DyGaH4F2 (space group I4/mmm) / SevenNet-0 (machine-learned potential) / volume 15.4 Å^3/atom
BaYbCu2Se2F2 (space group P4mm), cell parameters taken from BaEuCu2Se2F2 / PBEsol (remark: doubtful: the pseudopotential, basis or grid may have caused an error) / ⟨dNN⟩ (Yb site, 4-fold coordination) 2.299 angstrom
Sr4Ni3As (space group Pmm2) / HISS+SOC / D(E) averaged from about 0.2 eV below to about 0.2 eV above EF 0.361 states/eV per atom
ScSb3S2Se2Te2 (space group Cm) / rev-vdW-DF2 / heat of formation -0.62 eV per atom